DFT results

According to r²SCAN+rVV10 on rescaled rev-vdW-DF2 geometries, substitutional Ru at the Mo site 2.4 Å below the Si-terminated (10-11) surface of hexagonal MoSi₂ (remark: the same calculation in rev-vdW-DF2 missed its lab check on pure metals) has a Ru-for-Mo substitution energy vs. solid ruthenium and molybdenum of -0.35 eV and a segregation energy relative to the equivalent site 4.6 Å below the surface (negative if this site is favored) of -0.49 eV. According to RPBE on rescaled rev-vdW-DF2 geometries, Cu in place of one Si atom 0.5 Å below the Si-terminated tetragonal WSi2(112) surface (remark: the same calculation in rev-vdW-DF2 missed its lab check on pure metals) has a Cu-for-Si substitution energy vs. solid copper and silicon of 0.22 eV and a segregation energy relative to the equivalent site 4.4 Å below the surface (negative if this site is favored) of -1.33 eV. According to RPBE on rescaled rev-vdW-DF2 geometries, S in place of one Rh atom 2.3 Å below the Al/Rh-terminated RhAl(110) surface (S relaxes off the site) (remark: the same calculation in rev-vdW-DF2 missed its lab check on pure metals) has a reaction energy for substituting S for Rh, consuming H₂S(g) and releasing H₂(g) and Rh(s) of 3.34 eV and a segregation energy relative to the equivalent site 4.3 Å below the surface (negative if this site is favored) of -0.78 eV. At the PBEsol on r²SCAN geometries level, Ir substituted at the Zr position in non-crystalline Cu₅₀Zr₅₀ (site-averaged) (remark: not checked against measurements; a learned potential made the glass; only 1 site gave a value) shows a substitutional formation energy referenced to bulk Ir and bulk Zr of -0.55 eV. According to rev-vdW-DF2, substitutional As at a lattice site 0.8 Å below the stepped Ru(10-15) surface (remark: this method missed its lab check on pure metals) has a substitution energy of As for Ru (As referenced to gas-phase AsH₃ minus 3/2 H₂, Ru to solid Ru) of -1.93 eV and a segregation energy relative to the equivalent site 3.9 Å below the surface (negative if this site is favored) of -1.93 eV. At the RPBE on rescaled rev-vdW-DF2 geometries level, O replacing one Si atom at a depth of 3.5 Å in Ni-terminated δ-Ni₂Si(100) (crystal axes b, a, c in order of increasing length) (remark: the same calculation in rev-vdW-DF2 missed its lab check on pure metals; the clean slab may be magnetic) shows a reaction energy for substituting O for Si, consuming H₂O(g) and releasing H₂(g) and Si(s) of 4.24 eV. According to RPBE on rescaled rev-vdW-DF2 geometries, the Si-terminated NbSi₂(10-12) surface with one Si atom at 1.9 Å depth replaced by Sb (remark: the same calculation in rev-vdW-DF2 missed its lab check on pure metals) has a substitution energy of Sb for Si (Sb referenced to gas-phase SbH₃ minus 3/2 H₂, Si to solid Si) of 0.35 eV and a segregation energy relative to the equivalent site 4.1 Å below the surface (negative if this site is favored) of -0.08 eV. According to RPBE on rescaled rev-vdW-DF2 geometries, the NiSi(010) slab with one Cu atom substituted at the Ni site 3.3 Å below its Ni/Si-terminated surface (crystal axes b, a, c in order of increasing length) (remark: the same calculation in rev-vdW-DF2 missed its lab check on pure metals) has an energy to replace one nickel atom with copper, using solid copper and ferromagnetic solid nickel as reservoirs of 1.24 eV and a segregation energy relative to the equivalent site 5.0 Å below the surface (negative if this site is favored) of -0.02 eV. According to RPBE on rescaled rev-vdW-DF2 geometries, Al/Ni-terminated NiAl(110) with one Ni atom 4.2 Å below the surface replaced by Ru (remark: the same calculation in rev-vdW-DF2 missed its lab check on pure metals) has an energy to replace one nickel atom with ruthenium, using solid ruthenium and ferromagnetic solid nickel as reservoirs of -0.06 eV. According to rev-vdW-DF2, P substituting for one Ti atom 4.5 Å beneath the Si-terminated (021) surface of C49-TiSi₂ (axes a < c < b, P relaxes off the site) (remark: this method missed its lab check on pure metals; the real surface would probably be partly covered by its own adatoms; metastable, as a structure with a displaced host atom lies over 1 eV lower) has a substitution energy of P for Ti (P referenced to gas-phase PH₃ minus 3/2 H₂, Ti to solid Ti) of 4.13 eV. According to rev-vdW-DF2, O in place of one N atom 4.3 Å below the TiN(100) surface (remark: this method missed its lab check on pure metals; run without spin, though it may be magnetic) has a substitution energy (O taken from gaseous H2O minus H2, N returned to gaseous NH3 minus 3/2 H2) of -0.05 eV. According to r²SCAN+rVV10 on rescaled rev-vdW-DF2 geometries, Ni in place of one Al atom in the top plane of the Al-terminated γ-TiAl(110) surface (indices of the four-atom cell) (remark: the same calculation in rev-vdW-DF2 missed its lab check on pure metals; the slab may have a lower magnetic state) has a substitutional formation energy referenced to ferromagnetic solid Ni and to solid Al of 0.57 eV and a segregation energy relative to the equivalent site 5.5 Å below the surface (negative if this site is favored) of -0.01 eV.